Within r²SCAN+U, CoPt2O6 (P-31m) is found to have a total solar absorptance of an opaque surface of 71 %, a daylight transmittance of a 10 nm film of 72 %, a hyperbolic bandwidth of 0.00 eV and a ⟨ε$_2$^inter⟩ (800–2500 nm) of 10.

Within r²SCAN+rVV10, BiSbF$_8$ (P2$_1$/m, #11) is found to have a bulk/shear modulus ratio of 2.40, a longitudinal elastic wave velocity (v$_l$) of 3.23 km/s, a v$_t$ of 1.67 km/s, a mean sound speed of 1.87 km/s, a Debye temperature of 230 K and a glass limit of κ$_{lat}$ of 0.62 W/(m·K).